Simulation summary

Task: estimate the DFT (PBEsol) result for tetragonal Cd₂AsCl [I4̄2d].
Answer: formation energy -0.40 eV/atom

Task: estimate the DFT (PBEsol) result for rhombohedral In₄NAs₂P [R3m].
Answer: density of states within about 0.2 eV of the Fermi level 0.112 states/eV per atom, shear modulus (Hill average) 25.53 GPa, Young's modulus (Hill average) 67.86 GPa, elastic constant C11 100.2 GPa, elastic constant C12 48.29 GPa and elastic constant C13 43.21 GPa

Q: What does HSE06+D3(BJ) give for SnPtS3Se [Cm] (+3% uniaxial strain along [001]) (remark: without LO-TO splitting)?
A: The highest zone-center phonon is 343 cm-1.

Task: estimate the AM05 result for cubic LiScPtSn intermetallic [F4̄3m].
Answer: electron effective mass 1.67 m_e